{"compound": "Nb2PdPt5", "space_group": "C222", "method": "DFT (PBEsol)", "heat of formation [eV atom⁻¹]": -0.65}
{"compound": "WNbS2Se2", "space_group": "P3m1", "method": "mBEEF", "remark": "doubtful: it includes the strain energy of another functional's geometry", "heat of formation [eV atom⁻¹]": -0.75}
{"compound": "La2CoNiO6", "space_group": "R-3", "method": "r2SCAN meta-GGA", "heat of formation [eV atom⁻¹]": -2.53}
{"compound": "LaCu4In2", "space_group": "I4/mmm", "method": "r2SCAN+SOC", "heat of formation [eV atom⁻¹]": -0.21}
{"compound": "Mg3PtPd2", "space_group": "P4/mmm", "method": "DFT (PBEsol)", "heat of formation [eV atom⁻¹]": -0.74}
{"compound": "Pd4Ag3", "space_group": "I4/mmm", "method": "HSE06 hybrid DFT", "heat of formation [eV atom⁻¹]": -0.09}
{"compound": "BAl3N2P2", "space_group": "P3m1", "method": "RPA@r2SCAN", "heat of formation [eV atom⁻¹]": -0.40}
{"compound": "Hf5Pd3", "space_group": "P4/mmm", "method": "SCAN", "remark": "doubtful: it includes the strain energy of another functional's geometry", "heat of formation [eV atom⁻¹]": -0.59}
{"compound": "RbLaPbF6", "space_group": "P3", "method": "r2SCAN meta-GGA", "heat of formation [eV atom⁻¹]": -3.52}
{"compound": "WPtS3Se", "space_group": "P3m1", "method": "rVV10", "heat of formation [eV atom⁻¹]": -0.41}
{"compound": "TlHGeF6", "space_group": "P1", "method": "DFT (PBEsol)", "heat of formation [eV atom⁻¹]": -2.15}
{"compound": "PdAuAgCu", "space_group": "I-4m2", "method": "HSE06 hybrid DFT", "heat of formation [eV atom⁻¹]": -0.13}